First-principles data

* 2-atom tungsten nucleus on the clean GaAs(110) surface, lowest form found, including any reaction with the surface: HSE06+D3(BJ)//r2SCAN+rVV10 (remark: the same calculation in r2SCAN+rVV10 missed its lab check; it reacts with the surface, and a lower structure may well be missing; the program warned about an electronic state) −E_form per atom of the adsorbed cluster, relative to isolated adatoms (positive = stable) 1.56 eV
* (NH2 + H)/GaN(10-10) at full coverage (one NH2 atop each surface Ga, one H atop each surface N), band of the N-H stretch of weakly hydrogen-bonded NH bonded to three Ga (6 modes per cell), 1.0 nm² cell: rev-vdW-DF2 (remark: not checked against measurements) IR intensity per cell with the field normal to the surface 59 km/mol